Simulation summary

Compound	Symmetry	Functional	Work function Φ [eV]
YSc2Zr2N5 (201) surface	C2/m, No. 12	r²SCAN	1.92
ordered Mg0.2Cd0.8Cu (100) surface	P4/m, No. 83	r²SCAN	4.22